First-principles data

Q: What does B2GP-PLYP-D3(BJ)//ωB97X-D3(BJ) give for the gas-phase dissociative electron attachment e⁻ + GeF3Cl → GeF2Cl⁻ + F (remark: not checked against measurements)?
A: The minimum energy thermochemically required for the reaction at 0 K is 1.45 eV.

Task: estimate the DFT-r2SCAN result for wurtzite Al0.67Sc0.33N doped with 8.33% La on the cation sites ((0001)-oriented film at 0% biaxial strain, single Al28Sc16La4N48 special quasirandom structure, monodomain) (remark: the same calculation in r2SCAN+rVV10 missed its lab check).
Answer: clamped-film piezoelectric coefficient d33,f along the film normal 10.92 pm/V

Task: estimate the r2SCAN+rVV10 result for F2 adsorbed on monolayer WSe2 (freestanding) (coverage 0.66 per nm², reacted: split into 2 × F (on Se), 1 F-F bond opened).
Answer: Bader charge of the adsorbate, summed over its original atoms -1.24 e and VL shift upon adsorption 0.41 eV

Q: What does r2SCAN molecular dynamics give for one impact of a neutral 4 eV Xe atom on bare Pt(111) slab (target at 0 K, bombarded at 45° to the normal, line of incidence 0.70 and 1.57 Å from two Pt atoms in the top surface plane, depth zero at the highest host atom, negative on the vacuum side) (remark: one trajectory, not a mean)?
A: The kinetic energy of the target slab 401.1 fs into the simulation is 0.88 eV and the kinetic energy of the target slab 443.1 fs into the simulation is 0.59 eV.

Task: estimate the transition-state theory on r2SCAN+rVV10 result for H2 adsorbed on a full inhibitor layer of iodoethane (bound by EtI → C2H5* + I*; 2.7 per nm²) on bare copper(111) (1.48 nm² supercell, gas pressure 10 Pa) (remark: this method missed its lab check on layers' densities and losses).
Answer: log10 of the equilibrium site occupancy (fraction of sites) by the intact molecule at 250 °C, neglecting reactions -7.1

Q: What does harmonic transition-state theory on optB88-vdW//rev-vdW-DF2 give for *CHCHCHCHCCH + *O → *CHCCHCHCCH + *OH on Mo(111) (remark: the same calculation in rev-vdW-DF2 missed its lab check on barriers)?
A: The log10 of the forward rate constant in s⁻¹ at 200 °C, per site at unit coverages is -0.8, the log10 of the forward rate constant in s⁻¹ at 300 °C, per site at unit coverages is 1.6, the log10 of the forward rate constant in s⁻¹ at 400 °C, per site at unit coverages is 3.3 and the log10 of the site-normalized backward rate constant in s⁻¹ at unit coverages, 300 °C is -1.6.

Task: estimate the CCSD(T)//ωB97X-D3(BJ) result for the gas-phase dissociative electron attachment e⁻ + GeH2Ph → GeHPh⁻ + H (remark: not checked against measurements).
Answer: minimum energy thermochemically required for the reaction at 0 K 1.16 eV

Task: estimate the harmonic transition-state theory on optB88-vdW//rev-vdW-DF2 result for the reaction Ru(EtCp)(dmpd)* → Ru(dmpd)* + (EtCp)* on Ru(0001) precovered with 3.8 NH per nm² (1.59 nm² cell, dmpd: 2,4-dimethylpentadienyl) (remark: the same calculation in rev-vdW-DF2 missed its lab check on clean surfaces' barriers; the saddle is mainly another motion than the bond's breaking; may be too fast, as any rise to the separated fragments isn't counted).
Answer: log10(k1/s⁻¹), forward step, T = 200 °C 1.5, log10(k1/s⁻¹), forward step, T = 300 °C 3.5 and log10(k1/s⁻¹), forward step, T = 400 °C 4.9

Q: What does RPBE//rev-vdW-DF2 give for WO2I2* → WO2I* + I* on the Si-terminated tetragonal WSi2(112) surface (remark: the saddle is mainly another motion than the bond's breaking)?
A: The transition-state energy referenced to the vapor-phase reactant is -1.21 eV.

Q: What does transition-state theory on ωB97M-V//r2SCAN+rVV10 give for the reaction Si-H* + BCl3 → Si-Cl* + BHCl2 on Si(110):H with one Si–H bond per top-layer atom (1.25 nm² supercell, gas pressure 10 Pa) (remark: r2SCAN+rVV10 missed its lab check on sticking probabilities)?
A: The Arrhenius Ea of the reaction from the adsorbed state at 250 °C is 1.09 eV, the log10 of the first-order rate constant for reaction of the adsorbed species, in s⁻¹, at 250 °C is 0.9, the log10(k_rev/s⁻¹) at 250 °C is -1.0 and the log10 γ (γ = reaction probability per collision) at 250 °C is -12.2.

Task: estimate the rev-vdW-DF2 on r2SCAN+rVV10 geometries result for one CO2 molecule in amorphous SiO2 (low density) (closest guest–host pair C···O at 2.56 Å, in one cell's bottleneck, bounded by a ring of 9 Si plus 9 O and centred 2.34 Å from the nearest atom of the glass without the guest) (remark: not checked against measurements; the glass is a bond-switching model).
Answer: permeation activation energy EP (maximum along the most favorable pathway through the glass, measured from the free gas) 0.55 eV and energy barrier for diffusion along the easiest path through the glass (highest point minus lowest-energy site) 0.91 eV

Task: estimate the r2SCAN+rVV10 result for antiparallel bilayer ZrSe2 sliding from AbC AcB to AbC BaC stacking (under a normal load of 8 GPa, stacking sequence read from the bottom, uppercase = anion) (remark: this method missed its lab check).
Answer: domain wall width w_shear (FK model) 2.13 nm

Task: estimate the ωB97M-V//r2SCAN+rVV10 result for SiMe3(OMe) adsorbed on bare Ge(100), with buckled dimers (p(2×2)) (coverage 0.78 per nm², intact) (remark: the same calculation in r2SCAN+rVV10 missed its lab check).
Answer: adsorption energy (negative if bound) -1.20 eV

Q: What does PBE0-D3(BJ) give for the gas-phase reaction AuMe(NH3) → AuMe + NH3 (remark: this method missed its lab check)?
A: The bond strength as the dissociation enthalpy at T = 298 K is 122.4 kJ mol⁻¹ and the reaction entropy ΔSr (298 K, 1 bar) is 135 J/(mol K).

Q: What does r2SCAN+rVV10 give for fluorinated wurtzite-phase ZnO(0001) precovered with 5.6 F atoms/nm² in bridging positions, where 0.9 O atoms/nm² have each been exchanged for 2 more F atoms (lateral cell area of 1.08 nm²) (remark: a rebuilt layer, which a real surface needn't reach; the polar slab has an unscreened field)?
A: The broken back-bond count per simulation cell is 2.

Q: What does rev-vdW-DF2 give for Mo(HCl)NCl3 adsorbed on the Mo/N-terminated (001) surface of β-Mo2N (remark: this method missed its lab check; some starts fell apart, so it may be short-lived)?
A: The formation energy (reference phases: Mo(s), HCl(g), NH3(g), H2(g)) is -5.12 eV.

Task: estimate the scalar-relativistic r2SCAN result for an isolated pair of neutral Al and Ir atoms (lowest electronic state found, positive if the Ir end is positive).
Answer: dipole moment μ at an interatomic distance of 1.2 Å 0.91 D, dipole moment μ at an interatomic distance of 1.3 Å 0.38 D, dipole moment μ at an interatomic distance of 1.4 Å -0.28 D, dipole moment μ at an interatomic distance of 1.5 Å -0.89 D, dipole moment μ at an interatomic distance of 1.6 Å -0.68 D and dipole moment μ at an interatomic distance of 1.8 Å -0.50 D

Task: estimate the DFT-r2SCAN result for Si on B's site in zinc-blende BP (F-43m) (charge +1).
Answer: isotropic on-site force constant of Si 23.6 eV/Å²

Q: What does ωB97M-V/SMD//B3LYP-D4 with 12 explicit outer waters give for the complexation of aqueous [TiF3(OH)(H2O)2] by HF to form [TiF4(H2O)2] with loss of H2O (remark: not checked against measurements, and ωB97M-V/SMD's mean absolute error on binding constants is 1.8 log units)?
A: The decimal logarithm of the equilibrium constant K at 25 °C is 5.3 and the ΔG° of reaction at 25 °C is -30.3 kJ mol⁻¹.

Task: estimate the DFT-r2SCAN result for an O atom (bonded to 4 In; 3.91 Å from the defect) at interstitial H (charge +1; as a hydroxyl; nearest metals Zn at 2.5 Å, Zn at 2.7 Å, Zn at 2.8 Å, In at 2.9 Å and Ga at 3.6 Å) in a-In–Ga–Zn–O with cation ratio In:Ga:Zn = 4:2:3 (remark: not checked against measurements; a learned potential made the glass; without the cell's charged background, about 0.2 eV higher per unit of positive charge; with the core hole its sign may differ).
Answer: ΔEB(O 1s, initial state) with respect to the pristine-film O average 0.41 eV and initial-state contribution to the O 1s binding energy shift, referenced to the same atom with no defect present 0.06 eV

Q: What does RPBE//r2SCAN+rVV10 give for the reaction OH* + aniline → NHPh* + H2O (surface group's replacement) on hydroxylated monoclinic ZrO2(-111), with 4.5 bridging OH per nm² (1.33 nm² cell) (remark: not checked against measurements; the product isn't quite the equation's)?
A: The energy of the separated products relative to the separated reactants is 0.86 eV, the reaction energy ΔE, separated reactants → adsorbed products (before desorption) is 0.28 eV and the E_des (product) is 0.58 eV.

Q: What does scalar-relativistic LDA give for the isolated neutral S–S diatomic system (state: lowest found, energy reference: free atoms) (remark: not checked against measurements)?
A: The interaction energy ΔE_int at 0.45 Å is 865.6 eV, the interaction energy ΔE_int at 0.5 Å is 640.7 eV, the interaction energy ΔE_int at 0.6 Å is 376.2 eV, the interaction energy ΔE_int at 0.7 Å is 238.2 eV, the interaction energy ΔE_int at 0.8 Å is 158.8 eV and the interaction energy ΔE_int at 0.9 Å is 105.4 eV.

Q: What does RPBE give for interstitial B at the Σ3 (111)[1-10] symmetric tilt grain boundary in bcc W (one B atom per 0.17 nm² of boundary, pulled along its normal at 0 K with the lateral lattice held, 30-site bicrystal 4.5 Å across at its narrowest with boundaries 14 Å apart, strain counted from the clean bicrystal's length, tension positive) (remark: not fully relaxed)?
A: The normal stress σn (ε = 24.75%) is 28.6 GPa, the normal stress σn (ε = 25.5%) is 28.9 GPa and the normal stress σn (ε = 27%) is 28.5 GPa.

Q: What does r2SCAN-D4//PBE0-D3(BJ) give for the gas-phase reaction NiBr2 + NH3 → NiBr(NH2) + HBr (remark: not checked against measurements; the saddle lies below the separated products; the barrier from the reactants' complex may be much higher)?
A: The ΔH^‡ at 298 K for one step, referenced to isolated reactants is 74.7 kJ mol⁻¹.